[LAK on r2SCAN geometries] low-density a-InGaZnO4 (ρ = 5.53 g/cm³), O atom (bonded to 1 In, 1 Ga and 2 Zn at 1.86 to 2.18 Å), pristine structure from quench run 6 (remark: such values missed their lab check; a learned potential made the glass): quadrupole coupling C_Q of ¹⁷O = -2.44 MHz
[RPBE-D3//r2SCAN+rVV10] GeH4 adsorbed on amorphous SiO2 with 4.1 Si-CH3 per nm², coverage 0.69 per nm², intact (remark: not checked against measurements; one small patch, and a learned potential made the glass): adsorption energy (negative if bound) = -0.32 eV